Calculated properties

| Compound | Symmetry | Theory | Remark | Mixing enthalpy with respect to I-4m2 RbLiCdS$_2$ and I-4m2 RbLiCdSe$_2$ [meV atom⁻¹] |
|---|---|---|---|---|
| Rb$_2$Li$_2$Cd$_2$Se$_3$S | C2 | HSE06 | doubtful: it includes the strain energy of another functional's geometry | 2.285 |